A La dopant on a Si site in 4H-silicon carbide (4H, Si(k) site, q = -1, defect concentration 1×10²⁰ cm⁻³, free-carrier scattering neglected, directionally averaged) was studied in HSE06 (partly with r2SCAN force constants) + T-matrix and Boltzmann transport (remark: the same calculation in r2SCAN missed its lab check on dopants that give free carriers; the defect's scattering is probably a little low; from a small supercell, whose images affect the defect strongly), where its κL (300 K, defect IFC perturbation only) equals 178 W/m·K.